Computed values

HSE06@PBE gives the point defect In_Ga in ZnAlGaSe4 [I-4] (1 in every 5 substituted) a computed largest gap near E_F of 2.789 eV and a computed HOMO-LUMO energy gap ΔE_HL of 2.789 eV.